hydroxylated w-ZnO(0001) with a bridging OH coverage of 5.6 nm⁻², surface Zn atom (bonded to 3 O, and to N of the adsorbate; 1.0 Å below the adsorbate-free surface's top heavy atom) beside intact adsorbed HfCp(NMe2)3, coverage 0.92 per nm² / HSE06 ΔSCF on r2SCAN+rVV10 geometries (remark: its lab check passed, but had no case like this; the slab has an unscreened polarization field; partly dissociated, with a bond stretched by over 18%; the slab's own field lowers the top's lines by roughly 0.2 eV against the substrate's; a bond of the surface opens; less sure, as electrons probably drifted into a level that the hole pulls down) / core-level Zn 2p3/2 binding-energy shift (relative to the substrate's own line) 0.11 eV